Formula & Symmetry & Functional & Result \\
\hline
LaCdSnH & P4/nmm & r2SCAN meta-GGA & imaginary part of the interband dielectric function at 3 eV 19; imaginary part of the interband dielectric function at 5 eV 6.1 \\
tetragonal Ir$_{4}$HfSc$_{3}$ & I4/mmm & r2SCAN meta-GGA & imaginary part of the interband dielectric function at 0.5 eV 54; imaginary part of the interband dielectric function at 0.75 eV 28; imaginary part of the interband dielectric function at 1 eV 22; imaginary part of the interband dielectric function at 1.25 eV 23; imaginary part of the interband dielectric function at 1.5 eV 22; imaginary part of the interband dielectric function at 2 eV 12 \\
orthorhombic Zn$_{2}$IrTa & Pmmn & r2SCAN meta-GGA & imaginary part of the interband dielectric function at 0.5 eV 24; imaginary part of the interband dielectric function at 0.75 eV 24; imaginary part of the interband dielectric function at 1 eV 22; imaginary part of the interband dielectric function at 1.25 eV 20; imaginary part of the interband dielectric function at 1.5 eV 23; imaginary part of the interband dielectric function at 2 eV 22 \\
trigonal AlPbTeO$_{6}$ & P$\bar{3}$1c & r2SCAN meta-GGA & imaginary part of the interband dielectric function at 0.5 eV 0.00; imaginary part of the interband dielectric function at 0.75 eV 0.00; imaginary part of the interband dielectric function at 1 eV 0.00; imaginary part of the interband dielectric function at 1.25 eV 0.00; imaginary part of the interband dielectric function at 1.5 eV 0.02; imaginary part of the interband dielectric function at 2 eV 1.2 \\